NaBiS2 in P4/mmm by PET-OMAD-S (machine-learned potential) => energy difference ΔE with respect to the Fdd2 ordered configuration 67.21 meV atom⁻¹